Simulation summary

Q: What does PW91 give for Co3Au3Sn2 (P-6m2) (-1.5% biaxial strain in the (0001) plane)?
A: The net moment is 0.4 μB per atom.